DFT results

formula & space group & case & functional & remark & result \\
\hline
C4H12Br4CuN2 & #15 & at a pressure of 12 GPa & rVV10 & - & softest optical mode frequency at q = 0 (negative if unstable) 41.14 1/cm \\
RbAsH4 & C2 & - & RPA@r2SCAN & doubtful: it includes the strain energy of another functional's geometry & formation energy 0.04 eV atom⁻¹ \\
CuCo2GaTe4 & #121 & - & r²SCAN & not the ground state; doubtful & formation energy -0.01 eV atom⁻¹ \\
Y3PdIn5 & #189 & -0.75% uniaxial deformation along [1-100] & HSE & - & volume 23.9 Å3/atom \\
ordered InP0.5Sb0.5 & #115 & at a pressure of 4.5 GPa & r²SCAN & - & electronic density of states near the Fermi level (within about 0.2 eV) 0.353 states/eV per atom; Fermi velocity averaged over the Fermi surface 10.65 10⁵ m/s \\
Ni2CuSn & F-43m & - & PET-OMat-S (machine-learned potential) & - & elastic modulus C11 138.3 GPa; elastic modulus C12 151.5 GPa; elastic modulus C44 83.30 GPa \\
Zr3GeAs & Cmcm & - & r²SCAN & - & density 6.598 g/cc; mean NN distance 2.634 Å; a 3.766 Å; unit-cell edge length b 12.33 Å; c 9.135 Å; mean distance d_avg of the 6 nearest atoms from the As site 2.637 Å \\
MgAl2P2 & #194 & fixed MgIn2P2 cell & r²SCAN & doubtful: the gap is so narrow that the bands may be crossed or inverted & calculated band-gap energy 0.08 eV \\
In3AsS3 & #8 & - & DFT-LDA & doubtful: it includes the strain energy of another functional's geometry & formation energy -0.46 eV atom⁻¹ \\
Cs2Hg2Te3 & #12 & [100], [010] shear strain component = +4.5% & PET-OMat-S (machine-learned potential) & - & strain energy 1.709 meV atom⁻¹; shear stress σ_s 0.268 GPa \\
C12H24N2S2 & #2 & at a pressure of 1.5 GPa & r2SCAN+rVV10 & - & volume 7.9 Å3/atom \\
ordered Sr0.2Ca0.8Ag & #123 & - & HISS & - & electronic density of states near the Fermi level (within about 0.2 eV) 0.589 states/eV per atom \\
Ni2Cu2In5Bi & #156 & - & r2SCAN+rVV10 & - & volume 18.9 Å3/atom \\
Y3TiN & #221 & - & PET-OMat-S (machine-learned potential) & - & aggregate compressional wave velocity V_P 5.160 km s⁻¹; polycrystalline shear wave velocity 2.953 km s⁻¹; elastic Debye temperature θ_D 345.8 K \\
Co2Ni3Pt5Cu6 & #1 & P1 configuration, 47% heteroatomic pairs & BEEF-vdW & doubtful: it includes the strain energy of another functional's geometry & energy difference ΔE with respect to the P1 arrangement having 59% dissimilar-atom pairs 25.14 meV atom⁻¹ \\
Ca3La6BC2Pb3 & C2/m & - & MACE-MPA-0 (machine-learned potential) & - & formation energy -0.37 eV atom⁻¹ \\